| formula | space group | case | functional | remark | top optical phonon [cm-1] |
|---|---|---|---|---|---|
| Bi2STeBr2 | P3m1 | - | r2SCAN+D3(BJ) | without LO-TO splitting | 241 |
| AlCuTi | Imma | - | PBEsol | without LO-TO splitting | 499 |
| Ba2CuZn | R3m | at 1.5 GPa | PBEsol | without LO-TO splitting | 167 |
| ordered Na0.5Li0.5BeSb | P-3m1 | - | PET-OMAD-S (machine-learned potential) | without LO-TO splitting | 468 |
| Pd2NiMg | P4/mmm | - | HSE06 | without LO-TO splitting | 291 |
| LuRbS2 | P6_3/mmc | - | HSE06 | without LO-TO splitting | 291 |
| Y3Ru2In | P4/mmm | +1% biaxial strain in the (110) plane | r2SCAN | without LO-TO splitting | 212 |
| BiMgRb | P4/nmm | -0.75% biaxial strain in the (110) plane | LDA | without LO-TO splitting | 249 |
| Zr2Ag3Ge | Pmm2 | - | r2SCAN | without LO-TO splitting | 211 |
| ZrMo2CN2 | P3m1 | - | PBEsol | without LO-TO splitting | 660 |
| Al5CoLa | P4/mmm | - | PBEsol | without LO-TO splitting | 381 |
| ScIrPtSn | I-4m2 | - | PET-MAD-S 1.6 (machine-learned potential) | without LO-TO splitting | 270 |
| ordered Sc0.5Al0.5N | P-4m2 | - | PBEsol | without LO-TO splitting | 653 |
| Al6GaN3As4 | C2/m | - | r2SCAN | without LO-TO splitting | 858 |
| Zn2Au8ScHf | P-1 | at 3 GPa | PBEsol | without LO-TO splitting | 245 |
| Mo3FeV4 | Fmmm | - | r2SCAN | without LO-TO splitting | 318 |
| BaNaOH | P4/nmm | - | PBEsol | without LO-TO splitting | 1050 |
| ordered ZnS0.6Se0.2Te0.2 | R3m | +3% biaxial strain in the (10-10) plane, other dimensions held | Stillinger-Weber (force field) | without LO-TO splitting | 419 |
| PdRuZr2 | Fm-3m | - | r2SCAN | without LO-TO splitting | 193 |
| CdMg2SeTe2 | C222 | - | PBEsol | without LO-TO splitting | 296 |
| ZnIrBa2N | P4/mmm | -2% uniaxial strain along [110] | HISS | without LO-TO splitting | 811 |
| ordered Hg0.25Zn0.75Se | P-43m | on the lattice of HgZn3S4 | PET-OMAD-S (machine-learned potential) | without LO-TO splitting | 281 |
| MgCd3SeTe3 | R3m | +2.4% shear strain between [11-20] and [0001] | PET-OMat-S (machine-learned potential) | without LO-TO splitting | 245 |
| TiCu2Al | Fm-3m | +1.6% biaxial strain in the (001) plane, other dimensions held | LDA | without LO-TO splitting | 286 |